Calculated properties

| Crystal | Case | Functional | Remark | Transition-state energy referenced to the vapor-phase reactant [eV] |
|---|---|---|---|---|
| reaction Ru(PhEt)(chd)* → Ru(PhEt)* + chd* on Ru(0001) precovered with 1.3 PhEt per nm² | 1.59 nm² cell, PhEt: ethylbenzene, chd: 1,3-cyclohexadiene | optB88-vdW//rev-vdW-DF2 | the same calculation in rev-vdW-DF2 missed its lab check on clean surfaces' barriers; the path may rise further; any barrier to entering the layer is left out; only an estimate, as no saddle converged | -0.47 |
| reaction Mo(C6H6)2* → Mo(cyclo[CCHCHCHCHCH])(C6H6)* + H* on Mo(110) precovered with 1.1 C6H6 per nm² | 1.75 nm² of surface per periodic cell | optB88-vdW//rev-vdW-DF2 | the same calculation in rev-vdW-DF2 missed its lab check on clean surfaces' barriers; any barrier to entering the layer is left out | -0.81 |
| reaction Ru(acac)3* → Ru(acac)2* + acac* on Al-terminated RuAl(100) precovered with 1.2 acac per nm² | 1.61 nm² cell, acac: acetylacetonate | optB88-vdW//rev-vdW-DF2 | the same calculation in rev-vdW-DF2 missed its lab check on clean surfaces' barriers; the path may rise further; any barrier to entering the layer is left out; only an estimate, as no saddle converged | -4.30 |
| the reaction AlH(CH3)2* → AlH(CH3)* + CH3* on Al-terminated θ-CuAl2(001) precovered with 2.2 acac per nm² | 1.83 nm² cell, acac: acetylacetonate | rev-vdW-DF2 | this method missed its lab check on clean surfaces' barriers; the layer has a lower arrangement that the search missed; the surface itself rearranges; counts from the reactant's rearranged layer | -1.39 |
| H transfer to the surface (SiH3N(CH3)2* → SiH2N(CH3)2* + H*) on the Si-terminated (112) slab of tetragonal MoSi2 with a preadsorbed O layer of 12.1 atoms nm⁻² | 1.24 nm² of surface per periodic cell | RPBE//rev-vdW-DF2 | the layer has a lower arrangement that the search missed; the surface itself rearranges; may include a further rebuilding of the surface; any barrier to entering the layer is left out | 0.90 |
| AlHCl2* → AlHCl* + Cl* on Al/Ir-terminated IrAl(110) | - | r2SCAN+rVV10//rev-vdW-DF2 | the same calculation in rev-vdW-DF2 missed its lab check | -3.15 |
| dissociation of adsorbed CH3CH(CH3)CH3 into CH3CH(CH2)CH3* and H* on Al-terminated Al3Ti(110) | - | RPBE//rev-vdW-DF2 | - | 2.04 |
| dissociation of adsorbed SiCl3N(CH3)2 into SiCl2N(CH3)2* and Cl* on Si-terminated Mo3Si(110) | - | optB88-vdW//rev-vdW-DF2 | the same calculation in rev-vdW-DF2 missed its lab check | -0.44 |
| reaction Ti(N(CH3)2)3(Cp)* → Ti(N(CH3)2)2(Cp)* + N(CH3)2* on Al-terminated γ-TiAl(110) | - | RPBE//rev-vdW-DF2 | may include the slab's own magnetism | 1.44 |
| scission of SiI2* into SiI* and I* on the (100) face of the δ phase of Ni2Si terminated by Ni (axes b < a < c) | - | rev-vdW-DF2 | this method missed its lab check; the saddle has no imaginary mode on a rigid slab | -3.62 |
| the reaction SiI3CH2CHCH2* → SiI2CH2CHCH2* + I* on Si-terminated NiSi2(111) | - | RPBE//rev-vdW-DF2 | - | 0.83 |
| formation of SiCl3* and Me-amd* from SiCl3N(C(CH3)(NCH3))(CH3)* on the Si-terminated (011) facet of RhSi in the MnP structure (indexed with b < a < c) | Me-amd: N,N'-dimethylacetamidinate | rev-vdW-DF2 | this method missed its lab check; a lower path, on which other bonds change too, may exist; only an estimate, as no saddle converged | 0.17 |